Calculated properties

Compound  Space group  System  measured  Method  Electron affinity [eV]
KBaAsO4  Pnma, #62  (100) facet, terminated by K over O, 2 O, As and BaO, from the bulk band edges  -  r2SCAN  1.32
BaAu2SiTe4  I222, #23  (010) facet, terminated by 2 Te over BaAu2Si, from the bulk band edges  -  r2SCAN+rVV10  4.52
γ-gallium(II) selenide  R3m, #160  (0001) facet, terminated by Se over Ga, from the bulk band edges  GaSe (phase not stated): electron affinity = 3.35 eV  HSE06  3.65
BaGa2O3S  Imm2, #44  (100) facet, terminated by Ba2O2 over Ga2S, from the bulk band edges  -  HSE06  0.77
YIn(BO3)2  R-3, #148  (0001) facet, terminated by half a plane of In over BO3, from the bulk band edges  -  HSE06  1.55
Ca2VO4  Pbam  (111) surface, ending in 2 O over CaO, from the bulk band edges  -  r2SCAN+U  2.32
NH4Sn(SO4)F  P2_1/c, #14  (010) facet, terminated by H over N, from the bulk band edges  -  r2SCAN+rVV10  1.12
Ba2CuO3  Immm  (001) surface, ending in BaO over CuO, from the bulk band edges  -  r2SCAN  1.10
SrGa2O4  Ama2  (010) surface, ending in Ga2O2 over O, from the bulk band edges  -  r2SCAN  3.87
B1 chromium mononitride  -  (111) facet, terminated by half a plane of N over Cr, from the bulk band edges  -  HSE06  5.26
InAl3P4  P-43m, #215  (100) facet, terminated by Al (out of InAl) over 2 P, from the bulk band edges  -  HSE06  4.13
BaMo(PO4)2  P-1, #2  (110) facet, terminated by O over O, from the bulk band edges  -  r2SCAN+U  5.00